DFT results

- RbTaO3 [Amm2]: HSE06 on r2SCAN+rVV10 geometries (remark: one mode may be slightly unstable) calculated bandgap 3.60 eV
- CH2CHCHC adsorbed on Si-terminated C49-TiSi2(021) (axes a < c < b): rev-vdW-DF2 d(C_ads–Si_surf), shortest 1.85 Å, d(C_ads–Ti_surf), shortest 2.17 Å, max. C-C bond length (adsorbate) 1.54 Å, carbon–hydrogen bond length in the adsorbate 1.10 Å
- silicon dangling bond back-bonded to three oxygen atoms near the interface of SiO2 with Si0.5Ge0.5(001) coherently strained to Si, 3.6 Å into the amorphous SiO2 from interface 2, total charge 0, reaction: Si• + H2 → Si-H + H: LC-ωPBE (remark: one path at one site in one model; the same calculation in HSE06 missed its lab check) forward energy barrier 0.52 eV, reverse barrier 0.27 eV, reaction energy, ΔE 0.25 eV
- amorphous HfO2 with 6.7 OH/nm², reaction O-H* + BCl3 → O-BCl2* + HCl, supercell area 1.19 nm², p_gas = 10 Pa: transition-state theory on optB88-vdW//r2SCAN+rVV10 (remark: r2SCAN+rVV10 missed its lab check on sticking probabilities; includes a surface proton's move; one patch of a glass that a learned potential made; the products lie above the transition state; the saddle covers only an earlier part of the step; with estimated vibrations) Arrhenius activation energy for reaction from the adsorbed state (250 °C) 0.33 eV, log10 of the first-order rate constant for reaction of the adsorbed species, in s⁻¹, at 250 °C 10.0
- otherwise clean Si(001)-2×1, with one As atom just under the site, reaction Cl* + H* → HCl(g) (recombinative desorption) at neighbouring atoms of two dimers in one row (Si-Cl and Si-H), 2.36 nm² cell: rev-vdW-DF2//r2SCAN+rVV10 (remark: not checked against measurements) ΔE_rxn (separated products) 2.61 eV
- product adduct in the gas-phase ligand-exchange reaction of IrCl(CO)3 with Al(CH3)3 to give Ir(CH3)(CO)3 and Al(CH3)2Cl, singlet state: ωB97X-D3(BJ) entropy minus the summed entropies of the isolated reactants, all at 1 bar and 298 K -180.1 J/(mol K), length of the additional Ir-Al bond between the two reactants 2.60 Å, Mayer bond order of the additional Ir–Al bond between the two reactants 0.52, net charge of the first reactant fragment from Hirshfeld population analysis 0.17 e
- GaP [F-43m], Cd on Ga's site at the antiphase boundary on (110), after sliding sideways from the ideal structure, charge -1: r2SCAN (VASP) (remark: not checked against measurements; the reference site may not be converged) E_seg at the site nearest the fault plane, negative for binding 0.246 eV, segregation energy at the lowest-energy site near the fault (negative = bound) -0.162 eV
- fluorine incorporated in place of oxygen in an amorphous oxide of In, Ga and Zn in the atomic ratio 5:1:3, charge -1, as a fluoride ion, with two electrons trapped near it, with F bonded to In at 2.28 Å, In at 2.35 Å, In at 2.49 Å: DFT (r2SCAN) (remark: a learned potential made the glass; in a larger cell the conduction band may take its electrons; the ion has left its site, so it's more like an interstitial near a neutral vacancy) highest harmonic LVM wavenumber of the defect in a rigid host 284 1/cm, Bader effective charge of that F -0.82 e
- amorphous SiO2 with 4.1 F atoms/nm², O atom (in C3H6O; bonded to C, and to Si of the surface) of reacted acetone (inserted into a surface Si-O bond), areal coverage of 0.69 per square nanometer: r2SCAN ΔSCF on r2SCAN+rVV10 geometries (remark: not checked against measurements; one small patch, and a learned potential made the glass; the surface is metastable, as it has a lower form; other products may be lower) core-level O 1s binding-energy shift (relative to O bonded to C in gaseous acetone) 0.47 eV, initial-state part of the O 1s shift (relative to O bonded to C in gaseous acetone) 1.55 eV, final-state (screening) part of the O 1s shift (relative to O bonded to C in gaseous acetone) -1.08 eV
- corundum (alumina), complex of interstitial oxygen and interstitial oxygen (O_i–O_i), charge -1, spin 1/2, about C1 symmetry, nucleus: O with 3 Al at 1.85 to 1.91 Å and 1 O at 1.90 Å, part of the defect and with the most spin: DD-PBE0 on HSE06 geometries (remark: this charge is never the stable one) ¹⁷O Fermi contact term -46.9 MHz, ¹⁷O anisotropic HFCC A_aniso (A∥ = A_iso + 2A_aniso) -84.9 MHz, CQ(¹⁷O) -7.26 MHz, N↑ − N↓ in the atom's Voronoi cell 0.480 electrons
- Na interstitial in hydrogenated amorphous silicon nitride (a-SiN:H, 20 at.% H), +1 charge state, Fermi level at the middle of the gap, averaged over supercells using the most stable site in each: DFT (r2SCAN) (remark: not checked against measurements; the glass is a bond-switching model; the guest binds to a flaw of the glass in some cells) solution energy relative to bulk Na -1.04 eV, solution energy relative to a free Na atom -2.12 eV
- vacuum-separated ZrO2 (110) slab containing 6 cation planes and constructed from the tetragonal structure (space group P42/nmc), hkl in the 3.6 × 3.6 × 5.2 Å cell setting, NH-for-O substitution at 2 per 26 Å² on each face: r2SCAN on r2SCAN+rVV10 geometries (remark: not checked against measurements; it may have no barrier to the lower form; sensitive to the arrangement of H; only metastable) absolute difference in E_vac between the top and bottom surfaces 0.01 eV